DFT results

[LDA] Bi2 Te3, two-dimensional crystal, bilayer, parallel stacking, Te over Bi: theoretical minimum vertical band gap = 0.681 eV
[HSE03] Bi1 Sb1 Se1 Te2, two-dimensional crystal: theoretical minimum vertical band gap = 1.333 eV